{"compound": "SnSSe", "space_group": "Cm, #8", "system": "nanosheet, 2-layer", "method": "vdW-DF-C09", "remark": "doubtful", "ionization energy [eV]": 6.15}